We ran GGA-PBEsol on nitrogen-site sulfur (next to 3 Hf and 3 Nb) in HfTaNb2N4 [P3m1, No. 156] (1 of 16 replaced) and found that its density of states within about 0.4 eV of the Fermi level is 0.258 states/eV per atom.
We ran r²SCAN on neutral cobalt on the silicon site in fluorite-type cobalt disilicide [Fm-3m, No. 225] (24 atoms per supercell) and found that its density of states within about 0.4 eV of the Fermi level is 0.350 states/eV per atom, its spin polarisation near the Fermi level is 8.18 %, its net spin moment of the cell is 1.689 μB and its largest spin moment on one atom is 1.632 μB.
We ran GGA-PBE on ZnZr2PdIn [Cmmm] and found that its density of states within about 0.4 eV of the Fermi level is 0.640 states/eV per atom.
When palladium-site silver in PdNiGaAs [Pmn21, No. 31] (1 of 8 replaced) is calculated with GGA-PBEsol, the density of states within about 0.4 eV of the Fermi level is 0.352 states/eV per atom.
We ran GGA-PBE on iron-site copper (next to 4 Co, 4 Fe and 4 Pt) in Fe5CoPt2Ni2 [Pmm2, No. 25] (x_Cu = 20%) (remark: doubtful) and found that its density of states within about 0.4 eV of the Fermi level is 1.310 states/eV per atom, its spin polarisation near the Fermi level is -13.21 %, its net spin moment of the cell is 4.517 μB and its largest spin moment on one atom is 2.622 μB.
When TiMoN2 [P3m1, No. 156] is calculated with r²SCAN, the density of states within about 0.4 eV of the Fermi level is 0.414 states/eV per atom, the spin polarisation near the Fermi level is -8.60 % and the largest spin moment on one atom is 0.485 μB.
When AlRu [R-3m] is calculated with GGA-PBEsol, the density of states within about 0.4 eV of the Fermi level is 0.725 states/eV per atom, the Drude plasma energy (mean over directions) is 7.833 eV, the Drude plasma energy (in the basal plane) is 7.840 eV, the Drude plasma energy (along c) is 7.819 eV, the resistivity times mean free path, ρλ (mean over directions) is 5.576 10⁻¹⁶ Ω m² and the resistivity times mean free path, ρλ (in the basal plane) is 5.556 10⁻¹⁶ Ω m².
We ran GGA-PBE on W4SnMo3S16 [P-6m2, No. 187] and found that its density of states within about 0.4 eV of the Fermi level is 0.235 states/eV per atom.
We ran GGA-PBE on titanium [Cmcm, No. 63] and found that its density of states within about 0.4 eV of the Fermi level is 1.186 states/eV per atom.
We ran SCAN on TiNb2MoSi8 [C222, No. 21] and found that its density of states within about 0.4 eV of the Fermi level is 0.345 states/eV per atom.
We ran PBE+D3(BJ) on tellurium-site antimony (site 3 of 5) in ordered W0.5Mo0.5Se0.75Te1.25 [Pm, No. 6] (x_Sb = 20%) and found that its density of states within about 0.4 eV of the Fermi level is 0.390 states/eV per atom.
When Ta2WNb3C3N3 [P31m, No. 157] is calculated with r²SCAN, the density of states within about 0.4 eV of the Fermi level is 0.342 states/eV per atom.